DFT results

formula, symmetry, functional, thermal pressure slope ∂P_th/∂T along a at 300 K [MPa/K], thermal pressure coefficient along the b axis at 300 K [MPa/K], thermal pressure coefficient along the c axis at 300 K [MPa/K]
AlSrSi, P-6m2, DFT-r2SCAN, 1.7, 1.7, 2.4
hexagonal ZrO, -, DFT-r2SCAN, 3.7, 3.7, 4.6
V3SrO7, Pnma, r2SCAN+U, 0.63, 1.4, 0.49
2H-NbSe2, P63/mmc, r2SCAN+rVV10, 1.4, 1.4, 0.62
TiGe2, P6222, DFT-r2SCAN, 4.7, 4.7, 4.5
Ni2Si, Pnma, DFT-r2SCAN, 6.2, 7.4, 7.3
Ti3ZrPb4O12, I4mm, DFT-r2SCAN, 3.1, 3.1, 0.93
YCuS2, P212121, DFT-r2SCAN, 2.6, 4.0, 3.8